We ran PBE+D3(BJ) on WMo2ReS8 [Pmm2] (under uniaxial strain of -0.75% in the [001] direction) and found that its lattice constant a is 3.142 Å, its lattice constant b is 12.08 Å, its lattice constant c is 5.416 Å, its density is 6.611 g/cm³, its mean distance to the nearest neighbour is 2.392 Å and its shortest distance from W to its first shell of neighbours is 2.395 Å.
We ran PBEsol on TaRhRu2 [P4/mmm] and found that its density of states within about 0.2 eV of the Fermi level is 0.952 states/eV per atom, its mean Fermi velocity is 4.708 10⁵ m/s, its Drude plasma energy (mean over directions) is 7.080 eV, its Drude plasma energy (in the basal plane) is 7.081 eV, its Drude plasma energy (along c) is 7.079 eV and its resistivity times mean free path, ρλ (mean over directions) is 5.804 10⁻¹⁶ Ω m².